Formula; Symmetry; Functional; Result
Pt/Re/Ru(0001), 0 °C; -; VASP (RPBE); "lowest exchange energy with the second layer 1.10 eV; M-CO stretch of atop CO 439 cm⁻¹; desorption temperature 253 K; CO coverage 0.25 ML"
CsNbO3 (caesium niobate); P-1; Slack's formula on r2SCAN+rVV10's elastic constants; lattice thermal conductivity at 300 K by Slack's formula 0.6 W/(m K)